Calculated properties

Crystal & Symmetry & Method & Remark & Result \\
\hline
barium iridium oxide Ba$_{11}$Ir$_{4}$O$_{24}$ & I4$_{1}$/a & r2SCAN meta-GGA & - & mean Bader basin volume (Ba) 22.9 Å³; mean Bader basin volume (Ir) 10.3 Å³; mean Bader basin volume (O) 14.0 Å³ \\
La-Pt-Ga compound LaPtGa$_{4}$ & Cmcm & r2SCAN meta-GGA & - & colour CIELAB (L*) 83; colour CIELAB (a*) 0.00; colour CIELAB (b*) 3; colour CIELAB (C*) 3 \\
Nb12Rh3Ir & Pmmm & r2SCAN meta-GGA & metallic, and in good metals electrons carry most of the heat & bulk over shear modulus 2.22; longitudinal sound speed 5.96 km/s; transverse sound speed 3.16 km/s; mean sound speed 3.53 km/s; Debye temperature 409 K; minimum lattice thermal conductivity 1.0 W/(m K) \\
lithium tungsten phosphide Li$_{6}$WP$_{4}$ & P6$_{3}$mc & r2SCAN meta-GGA & - & distance to the next valence band 0.18 eV \\
Sm$_{3}$Ti$_{3}$O$_{8}$Se$_{2}$ & P2$_{1}$/m & r²SCAN+U & - & mean Bader charge (Sm) 2.11 e; mean Bader charge (Ti) 2.23 e; mean Bader charge (O) -1.31 e; mean Bader charge (Se) -1.29 e \\
Rh$_{2}$GeP & P2$_{1}$/c & r2SCAN meta-GGA & - & electrons per atom (filled shells, Rh 4d) 8.2; band centre from the Fermi level (filled shells, Rh 4d) -3.45 eV; electrons per atom (filled shells, Ge 4s) 1.4; band centre from the Fermi level (filled shells, Ge 4s) -9.35 eV; electrons per atom (filled shells, Ge 4p) 2.6; band centre from the Fermi level (filled shells, Ge 4p) -4.14 eV \\
Y-Fe compound YFe & Cmcm & r2SCAN meta-GGA & - & mean Bader basin volume (Y) 18.3 Å³; mean Bader basin volume (Fe) 25.8 Å³ \\
K2Pb3Br8 & C2/m & r²SCAN+rVV10 & - & energy of formation -1.31 eV/atom \\